Q: What does HSE06+D3 give for GeCl3 (R-3)?
A: The theoretical band gap is 4.88 eV.

Task: estimate the HSE06+D3(BJ) result for Zr2Pt3S5Se5 (P3m1).
Answer: theoretical band gap 0.19 eV

Task: estimate the HSE06 hybrid DFT result for CsLaTe2 (P63/mmc).
Answer: theoretical band gap 2.25 eV

Q: What does HSE06 hybrid DFT give for Fe7Si (I4/mmm)?
A: The theoretical band gap is 0.00 eV.

When Bi2Se3 (tetradymite type, R-3m) is measured, the band gap is 0.28 eV.
Q: What does sX-LDA give for bismuth selenide (Bi2Se3) (P-421c)?
A: The theoretical band gap is 1.10 eV.

Task: estimate the rVV10 result for GeH3BCl5AsSi (P21/m) (at 1 GPa).
Answer: theoretical band gap 2.22 eV

Q: What does N12-SX give for Li2PbGeS3Se (Cmc21) (Cm order with 39% unlike pairs)?
A: The theoretical band gap is 3.00 eV.

Task: estimate the TASK result for Hf2Rh3 (Immm) (on the lattice of V2Rh3).
Answer: theoretical band gap 0.00 eV

Task: estimate the HSE06 hybrid DFT result for TlSrF3 (Pm-3m) (remark: doubtful: two programs disagree under PBEsol).
Answer: theoretical band gap 5.89 eV

Task: estimate the HSE06 hybrid DFT result for HfNbCoSi2 (C2/m) ((010)-plane biaxial strain: -1.5%).
Answer: theoretical band gap 0.00 eV

Task: estimate the OFR2 result for Ti4Al3 (P6/mmm) (uniaxially strained by +2% along [11-20]).
Answer: theoretical band gap 0.00 eV

Q: What does DFT (PBEsol) give for Ir3Pd2 (I4/mmm)?
A: The theoretical band gap is 0.00 eV.

Task: estimate the PBEsol+DMFT result for Zn2MnPN4 (Amm2).
Answer: theoretical band gap 0.76 eV

Task: estimate the HSE06 hybrid DFT result for GdScCu4 (Pmna).
Answer: theoretical band gap 0.00 eV

Task: estimate the HSE06+D3 result for MoCl6 (P-31m).
Answer: theoretical band gap 1.99 eV

Q: What does HLE16 give for Al2SSe2 (P-3m1)?
A: The theoretical band gap is 1.31 eV.

Task: estimate the evGW0@r²SCAN result for K5CoSeO2 (P4/mmm).
Answer: theoretical band gap 1.00 eV

Task: estimate the r2SCAN meta-GGA result for Cd3Hg4S3Se4 (R3m) (with the lattice vectors of Cd3Pb4S3Se4) (remark: doubtful: a control may not isolate what it is meant to, or may not be quite as described).
Answer: theoretical band gap 0.00 eV

Q: What does r2SCAN meta-GGA give for Pt5Li4 (I4/mmm)?
A: The theoretical band gap is 0.00 eV.

Q: What does DFT (PBEsol) give for RhZn2Ga (P21/m) ((001)-plane biaxial strain: +1%)?
A: The theoretical band gap is 0.00 eV.

Task: estimate the PBEsol+DMFT result for V3WFe2 (P4/mmm).
Answer: theoretical band gap 0.00 eV

Task: estimate the HSE06 hybrid DFT result for Ag2SnGeSi2P6 (P1) (ordered, space group P1, 71% unlike pairs) (remark: doubtful).
Answer: theoretical band gap 0.34 eV

Task: estimate the r2SCAN meta-GGA result for In5GaN2As4 (Cm) ((010)-plane biaxial strain: -3%).
Answer: theoretical band gap 0.00 eV

Task: estimate the DFT (PBEsol) result for Ir2NiCu2Al5 (Cm) (-1.5% biaxial strain in the (010) plane).
Answer: theoretical band gap 0.00 eV

Task: estimate the optB88-vdW result for LaMnNP (P4/nmm) (FM ordering).
Answer: theoretical band gap 0.00 eV

Task: estimate the r²SCANh result for elpasolite cesium sodium scandium chloride.
Answer: theoretical band gap 5.33 eV

Q: What does HSE06 hybrid DFT give for Ba2PtNi3 (R-3m) (uniaxially strained by -2% along [0001])?
A: The theoretical band gap is 0.00 eV.

Task: estimate the HSE06 hybrid DFT result for LaB4C4 (P-6m2) (ε_biax = +2.4% in the (0001) plane, all other strains zero).
Answer: theoretical band gap 0.00 eV

When Mg0.5Zn0.5O (alloy) is measured, the band gap is 4.5 eV (film, metastable solid solution).
Q: What does PBE0@PBE give for MgZnO2 (P3m1)?
A: The theoretical band gap is 4.36 eV.

Task: estimate the DFT-LDA result for HfSn2PtS8 (P2/m).
Answer: theoretical band gap 0.83 eV

Q: What does GAM give for V4Ta5 (I4/mmm) (on the lattice of V4W5)?
A: The theoretical band gap is 0.00 eV.

Task: estimate the rev-vdW-DF2 result for In3TiSn2N2 (P3m1).
Answer: theoretical band gap 0.00 eV